Simulation summary

Pt9Cu2Au in P4/mmm
functional: r2SCAN meta-GGA
Pt 5d projected DOS at the Fermi level (states/eV per Pt atom): 0.83
Cu 3d projected DOS at the Fermi level (states/eV per Cu atom): 0.24
Au 5d projected DOS at the Fermi level (states/eV per Au atom): 0.19

Ca2 Y1 in #63
functional: r2SCAN meta-GGA
Ca 3d projected DOS at the Fermi level (states/eV per Ca atom): 0.65
Y 4d projected DOS at the Fermi level (states/eV per Y atom): 1.12

Cu2 O3 Sn1 in #44
functional: r2SCAN meta-GGA
Cu 3d projected DOS at the Fermi level (states/eV per Cu atom): 0.33
Sn 5s projected DOS at the Fermi level (states/eV per Sn atom): 0.039
Sn 5p projected DOS at the Fermi level (states/eV per Sn atom): 0.008
O 2p projected DOS at the Fermi level (states/eV per O atom): 0.10

Bi2 Ce1 Cu2 O4 S2 in #139
functional: r2SCAN meta-GGA
S 3p projected DOS at the Fermi level (states/eV per S atom): 0.63

Ca2Au5Ga3 in P-4m2
functional: r2SCAN meta-GGA
Ca 3d projected DOS at the Fermi level (states/eV per Ca atom): 0.35
Au 5d projected DOS at the Fermi level (states/eV per Au atom): 0.076
Ga 4s projected DOS at the Fermi level (states/eV per Ga atom): 0.059
Ga 4p projected DOS at the Fermi level (states/eV per Ga atom): 0.29

Cu1 Mn1 Se3 Sr1 in #63
functional: r2SCAN meta-GGA
Sr 4d projected DOS at the Fermi level (states/eV per Sr atom): 0.093
Cu 3d projected DOS at the Fermi level (states/eV per Cu atom): 0.47
Mn 3d projected DOS at the Fermi level (states/eV per Mn atom): 0.33
Se 4p projected DOS at the Fermi level (states/eV per Se atom): 0.58

Nb5 Ti2 in #139
functional: r2SCAN meta-GGA
Ti 3d projected DOS at the Fermi level (states/eV per Ti atom): 1.33
Nb 4d projected DOS at the Fermi level (states/eV per Nb atom): 1.14

MgGa6Al2 in C2/c
functional: r2SCAN meta-GGA
Ga 4s projected DOS at the Fermi level (states/eV per Ga atom): 0.069
Ga 4p projected DOS at the Fermi level (states/eV per Ga atom): 0.24
Al 3p projected DOS at the Fermi level (states/eV per Al atom): 0.16